formula	symmetry	case	method	result
zircon-type ScVO₄	-	-	r2SCAN+rVV10	maximum acousto-optical figure of merit n⁶p²/(ρv³) for longitudinal sound waves 1.73 10⁻¹⁵ s³/kg; maximum Brillouin figure of merit n⁷p²/(ρv) 214 10⁻⁹ m² s/kg; dn_avg/dP 1.44 10⁻³ per GPa; maximum stress-optic constant C 11.65 per TPa
In₃AsP₂	Cc, No. 9	-	DFT-r2SCAN	average electron effective mass 0.06 m₀
TiNb₅C₅	Cm, No. 8	spin-orbit: if heavy	anisotropic Eliashberg theory in r2SCAN	superconducting transition temperature from anisotropic Eliashberg theory in r2SCAN, including any correction for spin-orbit coupling 0.5 K
K3DySb2O6	P-3m1	-	DFT-r2SCAN	cell volume per atom 18.7 Å^3/atom